Task: estimate the r²SCAN result for BaMgMnS3 in Cmcm (calculated at 300 K).
Answer: cubic anharmonicity of the forces at classical thermal amplitudes as a percentage of the harmonic term 20, percentage contribution of four-phonon processes to the scattering of heat-carrying phonons 11 and Wigner coherence term as a percentage of total κ_L 12

Task: estimate the r²SCAN result for Ca2ZnAsP in Cmc21 (calculated at 300 K).
Answer: cubic anharmonicity of the forces at classical thermal amplitudes as a percentage of the harmonic term 19, percentage contribution of four-phonon processes to the scattering of heat-carrying phonons 6 and Wigner coherence term as a percentage of total κ_L 6

Task: estimate the r²SCAN result for AuGaS2 in R-3m (calculated at 600 K).
Answer: cubic anharmonicity of the forces at classical thermal amplitudes as a percentage of the harmonic term 25, percentage contribution of four-phonon processes to the scattering of heat-carrying phonons 24 and Wigner coherence term as a percentage of total κ_L 6

Task: estimate the r²SCAN result for hexagonal promethia (calculated at 600 K).
Answer: cubic anharmonicity of the forces at classical thermal amplitudes as a percentage of the harmonic term 22, percentage contribution of four-phonon processes to the scattering of heat-carrying phonons 22 and Wigner coherence term as a percentage of total κ_L 15

Q: What does r2SCAN+rVV10 give for TlTmSe2 in R-3m (calculated at 300 K)?
A: The cubic anharmonicity of the forces at classical thermal amplitudes as a percentage of the harmonic term is 21, the percentage contribution of four-phonon processes to the scattering of heat-carrying phonons is 21 and the Wigner coherence term as a percentage of total κ_L is 4.

Q: What does r2SCAN+rVV10 give for BaAl2Se2S2 in Cccm (calculated at 300 K)?
A: The cubic anharmonicity of the forces at classical thermal amplitudes as a percentage of the harmonic term is 17, the percentage contribution of four-phonon processes to the scattering of heat-carrying phonons is 7 and the Wigner coherence term as a percentage of total κ_L is 4.

Q: What does r²SCAN give for CuInGeS4 in I-4 (calculated at 600 K)?
A: The cubic anharmonicity of the forces at classical thermal amplitudes as a percentage of the harmonic term is 27, the percentage contribution of four-phonon processes to the scattering of heat-carrying phonons is 28 and the Wigner coherence term as a percentage of total κ_L is 4.

Task: estimate the r²SCAN result for NaLi2AsO4 in Pmn21 (at 600 K).
Answer: cubic anharmonicity of the forces at classical thermal amplitudes as a percentage of the harmonic term 26, percentage contribution of four-phonon processes to the scattering of heat-carrying phonons 20 and Wigner coherence term as a percentage of total κ_L 24

Q: What does r²SCAN give for rock-salt ScN in Fm-3m (at 600 K)?
A: The cubic anharmonicity of the forces at classical thermal amplitudes as a percentage of the harmonic term is 15, the percentage contribution of four-phonon processes to the scattering of heat-carrying phonons is 11 and the Wigner coherence term as a percentage of total κ_L is 2.

Q: What does r²SCAN give for Ba3ZnSb2O9 in P-3m1 (calculated at 600 K)?
A: The cubic anharmonicity of the forces at classical thermal amplitudes as a percentage of the harmonic term is 22, the percentage contribution of four-phonon processes to the scattering of heat-carrying phonons is 14 and the Wigner coherence term as a percentage of total κ_L is 27.

Task: estimate the r²SCAN result for Sc4OsCl4 in C2/c (calculated at 300 K).
Answer: cubic anharmonicity of the forces at classical thermal amplitudes as a percentage of the harmonic term 15, percentage contribution of four-phonon processes to the scattering of heat-carrying phonons 5 and Wigner coherence term as a percentage of total κ_L 10

Q: What does r²SCAN give for AgGaGeO4 in I-4 (calculated at 300 K)?
A: The cubic anharmonicity of the forces at classical thermal amplitudes as a percentage of the harmonic term is 17, the percentage contribution of four-phonon processes to the scattering of heat-carrying phonons is 18 and the Wigner coherence term as a percentage of total κ_L is 8.